Simulation summary

Zn3 cluster on H-terminated Si(111) (one H per top Si atom), lowest-energy structure found, unreacted with the surface
functional: r2SCAN+rVV10
remark: this method missed its lab check
energy gain per atom on clustering of isolated adatoms (positive if clustering is favorable): 0.23 eV
ΔE for detaching one adatom to infinite separation on the surface: 0.53 eV
energy per atom relative to the bulk metal: 1.36 eV
binding energy per atom relative to free atoms (positive = bound): 0.33 eV

Mn3 cluster on Ru(0001), lowest-energy structure found, unreacted with the surface
functional: RPBE
remark: the same calculation in r2SCAN+rVV10 missed its lab check
energy gain per atom on clustering of isolated adatoms (positive if clustering is favorable): 0.10 eV
ΔE for detaching one adatom to infinite separation on the surface: 0.25 eV
binding energy per atom relative to free atoms (positive = bound): 3.16 eV

3-atom Pd cluster supported on α-cristobalite SiO2(101) with a single-silanol density of 4.9 nm⁻², lowest-energy structure found, unreacted with the surface
functional: r2SCAN+rVV10
remark: this method missed its lab check; rests on an intact structure that is metastable against reacting with the surface
energy gain per atom on clustering of isolated adatoms (positive if clustering is favorable): 0.52 eV
ΔE for detaching one adatom to infinite separation on the surface: 1.04 eV
binding energy per atom relative to free atoms (positive = bound): 1.98 eV